Simulation summary

GGA-PBEsol gives Zn$_{2}$Si$_{33}$C$_{35}$ (space group P1) (small pair separation) a theoretical max. energy gap near E$_{F}$ of 1.612 eV and a theoretical E$_{LUMO}$ − E$_{HOMO}$ of 0.000 eV. r²SCAN0 predicts that Zn$_{2}$SiO$_{4}$-II has a theoretical max. energy gap near E$_{F}$ of 5.813 eV and a theoretical E$_{LUMO}$ − E$_{HOMO}$ of 5.813 eV. Measurements on Zn2SiO4 (willemite, R-3) find a band gap of 5.4 eV. HISS gives ordered Hf$_{0.5}$Ti$_{2.5}$N$_{2}$O$_{3}$ (space group Cm) a theoretical max. energy gap near E$_{F}$ of 3.461 eV and a theoretical E$_{LUMO}$ − E$_{HOMO}$ of 3.461 eV. HSE06 hybrid DFT gives the Br$_\text{Te}$ defect in ordered Mg$_{0.75}$Hg$_{0.25}$Te (space group P$\bar{4}$3m) (substitution level 1/16) a theoretical max. energy gap near E$_{F}$ of 1.750 eV and a theoretical E$_{LUMO}$ − E$_{HOMO}$ of 0.000 eV.